Calculated properties

* reaction TaHCp2* → TaH(Cp)* + (Cp)* on Si-terminated TaSi2(10-12): rev-vdW-DF2 (remark: the barrier may be far too high, as the path may not begin at the reactant's lowest pose) length of the breaking Ta-C bond in the transition state 2.98 Å, magnitude of the imaginary vibrational wavenumber at the saddle point, slab kept rigid 85 cm⁻¹, q_Bader(ads) at the TS -0.63 e, E_ZPE(TS) − E_ZPE(IS) -0.08 eV